Crystal	Symmetry	Case	Method	Remark	Result
Bi3Ba	Pm-3m, no. 221	r2SCAN-optimized geometry	r²SCAN + SOC	without dispersion, so weakly bound layers or chains may lie too far apart; the lattice has imaginary phonons at 295 K in one or more functionals	product of bulk resistivity and electron mean free path, ρ₀λ, for constant mean free path 18.3 ×10⁻¹⁶ Ω m²
InAg2Sc	Fm-3m, no. 225	r2SCAN-optimized geometry	HSE06	-	product of bulk resistivity and electron mean free path, ρ₀λ, for constant mean free path 16.1 ×10⁻¹⁶ Ω m²
TaRh2	Pnma	r2SCAN structure, axes b < a < c	LAK	-	ρλ along the a axis at constant λ 34.8 ×10⁻¹⁶ Ω m²; ρ₀λ product along b (constant mean free path approximation) 26.0 ×10⁻¹⁶ Ω m²; (ρ₀λ)_c, constant mean free path 18.0 ×10⁻¹⁶ Ω m²; resistivity scaling figure of merit ρλ (constant-λ approximation, from orientation-averaged σ) 24.5 ×10⁻¹⁶ Ω m²
CaNi2Si2	I4/mmm	-	TASK	not checked against measurements	ρλ along the a axis at constant λ 8.72 ×10⁻¹⁶ Ω m²; (ρ₀λ)_c, constant mean free path 11.5 ×10⁻¹⁶ Ω m²; directionally averaged resistivity–mean free path product, constant-λ approximation 9.49 ×10⁻¹⁶ Ω m²